First-principles data

Pca2_1 ZrO₂ (001) slab in vacuum (6 cation layers), polar axis: c, cell: 1x2 (53 Å²), positive face: F⁻ added, negative face: F replaces O, 1 of each per cell | HSE06 on r²SCAN+rVV10 geometries (remark: not checked against measurements; the k-mesh can miss a band edge) | electron affinity from the bulk CBM at the positive polar surface: 3.54 eV | E_vac − E_CBM(bulk) at the negative polar face: 3.01 eV
unsupported 7-cation-layer Hf₀.₅Zr₀.₅O₂ (011) slab cleaved from the centrosymmetric orthorhombic Pbcn phase, pristine surface, alternating planes of hafnium and zirconium, indexed using lattice parameters 4.9, 5.7 and 5.2 Å | HSE06 on r²SCAN+rVV10 geometries (remark: not checked against measurements; the k-mesh can miss a band edge) | electron affinity from the bulk band edge for the surface with the higher vacuum level: 2.41 eV | electron affinity E_vac − E_C (bulk E_C, lower of the two faces' vacuum levels): 2.15 eV